DFT results

crystal, case, functional, remark, result
two-atom system of uncharged K and Zr in free space, "potassium projectile, zirconium target at rest, energies in the laboratory system, classical scattering by the repulsive branch of the lowest state identified", scalar-relativistic r²SCAN, not checked against measurements, S_n(E = 143 eV) 257 eV Å²; S_n(E = 429 eV) 454 eV Å²; S_n(E = 1429 eV) 760 eV Å²; S_n(E = 4286 eV) 1090 eV Å²
two-atom system of uncharged Cs and Au in free space, "gold projectile, cesium target at rest, energies in the laboratory system, classical scattering by the repulsive branch of the lowest state identified", scalar-relativistic r²SCAN, not checked against measurements, S_n(E = 248 eV) 703 eV Å²; S_n(E = 745 eV) 1400 eV Å²; S_n(E = 2482 eV) 2750 eV Å²; S_n(E = 7446 eV) 4620 eV Å²
two-atom system of uncharged V and Sr in free space, "vanadium projectile, strontium target at rest, energies in the laboratory system, classical scattering by the repulsive branch of the lowest state identified", scalar-relativistic r²SCAN, not checked against measurements, S_n(E = 158 eV) 296 eV Å²; S_n(E = 474 eV) 544 eV Å²; S_n(E = 1581 eV) 957 eV Å²; S_n(E = 4744 eV) 1410 eV Å²
two-atom system of uncharged V and Pb in free space, "vanadium projectile, lead target at rest, energies in the laboratory system, classical scattering by the repulsive branch of the lowest state identified", scalar-relativistic r²SCAN, not checked against measurements, S_n(E = 125 eV) 194 eV Å²; S_n(E = 374 eV) 358 eV Å²; S_n(E = 1246 eV) 647 eV Å²; S_n(E = 3738 eV) 1040 eV Å²
an isolated pair of neutral Te and Os atoms, "lowest electronic state found, classical scattering by the repulsive part of the potential, Te striking Os at rest, by laboratory energy", scalar-relativistic r²SCAN, not checked against measurements, S_n(E = 167 eV) 457 eV Å²; S_n(E = 501 eV) 904 eV Å²; S_n(E = 1671 eV) 1740 eV Å²; S_n(E = 5012 eV) 2930 eV Å²
two-atom system of uncharged Ga and Os in free space, "osmium projectile, gallium target at rest, energies in the laboratory system, classical scattering by the repulsive branch of the lowest state identified", scalar-relativistic r²SCAN, not checked against measurements, S_n(E = 373 eV) 659 eV Å²; S_n(E = 1119 eV) 1270 eV Å²; S_n(E = 3728 eV) 2420 eV Å²; S_n(E = 11185 eV) 4110 eV Å²
an isolated pair of neutral Se and Rh atoms, "lowest electronic state found, classical scattering by the repulsive part of the potential, Rh striking Se at rest, by laboratory energy", scalar-relativistic r²SCAN, not checked against measurements, S_n(E = 230 eV) 499 eV Å²; S_n(E = 691 eV) 983 eV Å²; S_n(E = 2303 eV) 1800 eV Å²; S_n(E = 6909 eV) 2840 eV Å²
two-atom system of uncharged N and La in free space, "nitrogen projectile, lanthanum target at rest, energies in the laboratory system, classical scattering by the repulsive branch of the lowest state identified", scalar-relativistic r²SCAN, not checked against measurements, S_n(E = 110 eV) 54.3 eV Å²; S_n(E = 330 eV) 99.2 eV Å²; S_n(E = 1101 eV) 159 eV Å²; S_n(E = 3303 eV) 216 eV Å²
an isolated pair of neutral Na and V atoms, "lowest electronic state found, classical scattering by the repulsive part of the potential, Na striking V at rest, by laboratory energy", scalar-relativistic r²SCAN, not checked against measurements, S_n(E = 145 eV) 177 eV Å²; S_n(E = 435 eV) 279 eV Å²; S_n(E = 1451 eV) 429 eV Å²; S_n(E = 4354 eV) 571 eV Å²
two-atom system of uncharged Rb and Lu in free space, "rubidium projectile, lutetium target at rest, energies in the laboratory system, classical scattering by the repulsive branch of the lowest state identified", scalar-relativistic r²SCAN, not checked against measurements, S_n(E = 149 eV) 336 eV Å²; S_n(E = 447 eV) 629 eV Å²; S_n(E = 1488 eV) 1170 eV Å²; S_n(E = 4465 eV) 1950 eV Å²
two-atom system of uncharged He and Cu in free space, "copper projectile, helium target at rest, energies in the laboratory system, classical scattering by the repulsive branch of the lowest state identified", scalar-relativistic r²SCAN, not checked against measurements, S_n(E = 1688 eV) 217 eV Å²; S_n(E = 5063 eV) 315 eV Å²; S_n(E = 16876 eV) 423 eV Å²; S_n(E = 50629 eV) 458 eV Å²
two-atom system of uncharged He and Fe in free space, "iron projectile, helium target at rest, energies in the laboratory system, classical scattering by the repulsive branch of the lowest state identified", scalar-relativistic r²SCAN, not checked against measurements, S_n(E = 1495 eV) 213 eV Å²; S_n(E = 4486 eV) 310 eV Å²; S_n(E = 14952 eV) 412 eV Å²; S_n(E = 44857 eV) 426 eV Å²
two-atom system of uncharged Na and Hg in free space, "mercury projectile, sodium target at rest, energies in the laboratory system, classical scattering by the repulsive branch of the lowest state identified", scalar-relativistic r²SCAN, not checked against measurements, S_n(E = 973 eV) 703 eV Å²; S_n(E = 2918 eV) 1250 eV Å²; S_n(E = 9725 eV) 2140 eV Å²; S_n(E = 29176 eV) 3190 eV Å²
an isolated pair of neutral Cl and Tl atoms, "lowest electronic state found, classical scattering by the repulsive part of the potential, Tl striking Cl at rest, by laboratory energy", scalar-relativistic r²SCAN, not checked against measurements, S_n(E = 677 eV) 768 eV Å²; S_n(E = 2030 eV) 1420 eV Å²; S_n(E = 6765 eV) 2560 eV Å²; S_n(E = 20296 eV) 3930 eV Å²
two-atom system of uncharged Ar and W in free space, "tungsten projectile, argon target at rest, energies in the laboratory system, classical scattering by the repulsive branch of the lowest state identified", scalar-relativistic r²SCAN, not checked against measurements, S_n(E = 560 eV) 705 eV Å²; S_n(E = 1681 eV) 1290 eV Å²; S_n(E = 5602 eV) 2310 eV Å²; S_n(E = 16806 eV) 3580 eV Å²
an isolated pair of neutral He and O atoms, "lowest electronic state found, classical scattering by the repulsive part of the potential, He striking O at rest, by laboratory energy", scalar-relativistic r²SCAN, not checked against measurements, S_n(E = 125 eV) 21.8 eV Å²; S_n(E = 375 eV) 30.9 eV Å²; S_n(E = 1250 eV) 33.2 eV Å²; S_n(E = 3751 eV) 25.6 eV Å²